Simulation summary

When benzenethiol adsorbed on Mo(110) (clean surface) (1.12 nm² supercell) is calculated with rev-vdW-DF2//r2SCAN+rVV10 (remark: this method missed its lab check on desorption), the energy change on adsorption of the intact molecule (negative if bound) is -3.43 eV. We ran rev-vdW-DF2//r2SCAN+rVV10 on MoO2Cl2 adsorbed on a full inhibitor layer of trimethoxy(phenyl)silane (bound by SiPh(OMe)3 → SiC8H11O2* + CH3O*; 1.1 per nm²) on bare TiN(100) (1.78 nm² cell) (remark: not checked against measurements; its electronic state is in doubt) and found that its energy change on adsorption of the intact molecule (negative if bound) is -4.45 eV. When pentakis(dimethylamido)tantalum adsorbed on a full inhibitor layer of (dimethylamino)trimethylsilane (bound by SiMe3(NMe2) + H* → SiC3H9* + C2H7N; 0.7 per nm²) on model SiOCH: methylated a-SiO2, 2.8 Si-CH3 nm⁻², 1.4 OH nm⁻² (1.45 nm² supercell) is calculated with r2SCAN+rVV10 (remark: not checked against measurements; one patch of a glass that a learned potential made; the slab may have a lower form), the energy change on adsorption of the intact molecule (negative if bound) is -0.79 eV. When butylsilane adsorbed on bare Cu(111) (0.88 nm² cell) is calculated with r2SCAN+rVV10, the energy change on adsorption of the intact molecule (negative if bound) is -0.98 eV. We ran HSE06-D3(BJ)//r2SCAN+rVV10 on bis(ethylcyclopentadienyl)ruthenium adsorbed on a full inhibitor layer of butanethiol (bound by BuSH + OH* → C4H9S* + H2O; 3.1 per nm²) on a-Ta2O5 (4.7 OH/nm²) (1.27 nm² supercell) (remark: not checked against measurements; one patch of a glass that a learned potential made; the slab has a lower form) and found that its energy change on adsorption of the intact molecule (negative if bound) is -0.87 eV. We ran HSE06-D3(BJ)//r2SCAN+rVV10 on Si2Cl6 adsorbed on amorphous Si3N4 with 4.3 NH2 and 4.3 NH per nm² (1.16 nm² cell) (remark: not checked against measurements; includes a surface proton's move; one patch of a glass that a learned potential made; the slab has a lower form) and found that its energy change on adsorption of the intact molecule (negative if bound) is -1.56 eV. We ran rev-vdW-DF2//r2SCAN+rVV10 on MoOCl4 adsorbed on a full inhibitor layer of aniline (bound by aniline + OH* → C6H6N* + H2O; 4.5 per nm²), less one molecule per cell, on a-Al2O3 (7.2 OH/nm²) (1.11 nm² supercell) (remark: not checked against measurements; includes a rearrangement of the surface; one patch of a glass that a learned potential made; the slab has a lower form) and found that its energy change on adsorption of the intact molecule (negative if bound) is -0.92 eV. We ran r2SCAN+rVV10 on tetrakis(tert-butoxo)hafnium adsorbed on a full inhibitor layer of butanal (bound by butanal → C4H7O* + ½ H2; 4.0 per nm²), less one molecule per cell, on W(110) (clean surface) (1.48 nm² supercell) (remark: not checked against measurements) and found that its energy change on adsorption of the intact molecule (negative if bound) is -1.15 eV. When RuO4 adsorbed on a full inhibitor layer of thiophene (bound by thiophene → C4H4S*; 2.5 per nm²), less one molecule per cell, on Ru(0001) (clean surface) (1.57 nm² supercell) is calculated with r2SCAN+rVV10 (remark: not checked against measurements), the energy change on adsorption of the intact molecule (negative if bound) is -3.97 eV. When Si2H6 adsorbed on H-terminated Si(100)-(2×1), one H per surface dimer atom (1.18 nm² supercell) is calculated with r2SCAN+rVV10 (remark: not checked against measurements), the energy change on adsorption of the intact molecule (negative if bound) is -0.34 eV. When HfCl4 adsorbed on a full inhibitor layer of aniline (bound by aniline + OH* → C6H6N* + H2O; 4.2 per nm²) on Cu2O(100) with 5.6 bridging OH per nm² (a model of copper's native oxide) (1.43 nm² cell) is calculated with r2SCAN+rVV10 (remark: not checked against measurements; the adsorbed precursor has a lower state, perhaps behind a barrier), the energy change on adsorption of the intact molecule (negative if bound) is -0.50 eV. When bis(dimethylamino)dimethylsilane adsorbed on amorphous HfO2 with 6.7 OH per nm² (1.19 nm² cell) is calculated with ωB97M-V//r2SCAN+rVV10 (remark: not checked against measurements; one patch of a glass that a learned potential made), the energy change on adsorption of the intact molecule (negative if bound) is -1.39 eV. We ran RPBE//r2SCAN+rVV10 on butanal adsorbed on Pt(111) (clean surface) (1.07 nm² supercell) (remark: not checked against measurements; its electronic state is in doubt) and found that its energy change on adsorption of the intact molecule (negative if bound) is 0.65 eV. We ran r2SCAN+rVV10 on tricarbonyl(trimethylenemethane)ruthenium adsorbed on a full inhibitor layer of acetylacetone (enol) (bound by Hacac → C5H7O2* + H*; 2.6 per nm²), less one molecule per cell, on clean TiSi2(001) with the C54 structure (1.57 nm² supercell) (remark: not checked against measurements; the slab has a lower form) and found that its energy change on adsorption of the intact molecule (negative if bound) is -1.55 eV. When bis(ethylcyclopentadienyl)ruthenium adsorbed on a full inhibitor layer of 3-hexyne (bound by hexyne + H* → C6H11*; 3.0 per nm²), less one molecule per cell, on hydroxylated m-ZrO2(-111) slab carrying 4.5 bridging OH per nm² (1.33 nm² supercell) is calculated with ωB97M-V//r2SCAN+rVV10 (remark: not checked against measurements; the reference layer relaxed to a lower form), the energy change on adsorption of the intact molecule (negative if bound) is -0.97 eV.